First-principles data

Crystal	System	Functional	Shortest Mg–Ni interatomic distance involving the solute [Å]	Shortest Mg–Al interatomic distance involving the solute [Å]	Bader charge on the Mg solute atom [e]	Voronoi cell volume of the Mg solute [Å³]
Mg substituting for Al at the Σ3 (112)[1-10] symmetric tilt grain boundary in CsCl-type NiAl	most stable site, one solute atom per 0.80 nm²	r²SCAN	2.51	2.62	1.58	12.9